First-principles data

rev-vdW-DF2 gives C2H4* → CH2CH* + H* on Ir(111) precovered with 3.9 CH3C/nm² (A = 1.03 nm²) a C-H separation at the saddle point for the dissociating bond of 1.48 Å, an absolute value of the transition-state imaginary frequency, frozen slab of 664 cm⁻¹, a net Bader charge of the adsorbate at the transition state of -0.22 e and a zero-point vibrational energy correction to the forward reaction barrier of -0.13 eV. rev-vdW-DF2 gives the surface reaction CH2C(CH)CH2_ads → CH2C(C)CH2_ads + H_ads on single-crystal Ru(10-11) a C-H separation at the saddle point for the dissociating bond of 1.45 Å, an absolute value of the transition-state imaginary frequency, frozen slab of 673 cm⁻¹, a net Bader charge of the adsorbate at the transition state of -0.72 e and a zero-point vibrational energy correction to the forward reaction barrier of -0.11 eV. rev-vdW-DF2 gives the surface reaction CH2CCCCH_ads → CHCCCCH_ads + H_ads on single-crystal Mo(110) a C-H separation at the saddle point for the dissociating bond of 1.46 Å, an absolute value of the transition-state imaginary frequency, frozen slab of 892 cm⁻¹, a net Bader charge of the adsorbate at the transition state of -2.50 e and a zero-point vibrational energy correction to the forward reaction barrier of -0.16 eV. rev-vdW-DF2 predicts that CHCHCHCC* dissociation to CCHCHCC* and H* on the Mo/N termination of β-Mo2N(001) has a C-H separation at the saddle point for the dissociating bond of 1.47 Å, an absolute value of the transition-state imaginary frequency, frozen slab of 692 cm⁻¹, a net Bader charge of the adsorbate at the transition state of -1.84 e and a zero-point vibrational energy correction to the forward reaction barrier of -0.15 eV.